Computed values

PBEsol gives reidite (SiZrO4) (I41/a, No. 88) (external pressure of 3 GPa) an enthalpy relative to the P-4m2 phase of -485.6 meV atom⁻¹.
LDA predicts that TaScO4 (P2/c, No. 13) (external pressure of 10 GPa) has an enthalpy relative to the P-4m2 phase of -24.19 meV atom⁻¹.
r2SCAN gives M-NbYO4 (external pressure of 5 GPa) an enthalpy relative to the P-4m2 phase of -227.7 meV atom⁻¹.
r2SCAN gives AlTaO4 (C2/c) (at 3 GPa) (remark: doubtful: it includes the strain energy of another functional's geometry) an enthalpy relative to the P-4m2 phase of -176.4 meV atom⁻¹.
SevenNet-l3i5 (machine-learned potential) gives M-type TaLuO4 (external pressure of 5 GPa) an enthalpy relative to the P-4m2 phase of -163.7 meV atom⁻¹.